DFT results

* o-HfO₂ (Pca2₁), point defect Ir_Hf: r2SCAN with HSE06 band edges (remark: spin-orbit coupling matters here, and is left out; less sure for a partly filled d or f shell; an unsure finite-size correction; the host's gap may be too narrow) (5-/3-) level relative to the valence band maximum 4.74 eV, (5-/3-) level's depth below the conduction band minimum 1.34 eV